* Ga3Sc2AlP5N (P31m): MACE-MPA-0 (machine-learned potential) (remark: doubtful: the cell and its end members may not have kept one structure) formation energy referenced to the P31m phases of Ga3Sc2AlN6 and Ga3Sc2AlP6 137.9 meV atom⁻¹